Simulation summary

At the transition-state theory on r²SCAN+rVV10 (no better than guessing on published processes) level, the initial uptake of HfCl4 with no inhibitor on bare NiAl(110) vs. a-SiO2, σ(OH) = 4.1 nm⁻² (gas-phase precursor at a pressure of 10 Pa) (remark: this method missed its lab check on sticking probabilities; first steps on ideal surfaces, not a film's selectivity; one patch of a glass that a learned potential made; the slab has a lower form; this approach missed its lab check on selectivity; uptake on NiAl(110) may be too high) shows a decades of uptake selectivity, NiAl(110) over SiO2, at 150 °C of 0.0.